Calculated properties

[DFT-PBEsol] SrCaTi2O6 (space group P4/mmm), 2 + 2 superlattice (remark: doubtful: two programs disagree under PBEsol): Im(ñ) at 193 nm = 0.972
[DFT-PBEsol] MgCdTe2 (space group P4/mmm), 1 + 1 superlattice (remark: doubtful: two programs disagree under PBEsol): Im(ñ) at 193 nm = 2.381
[DFT-PBEsol] TaMnNi2 (space group I4/mmm) (remark: doubtful: two programs disagree under PBEsol): Im(ñ) at 193 nm = 2.492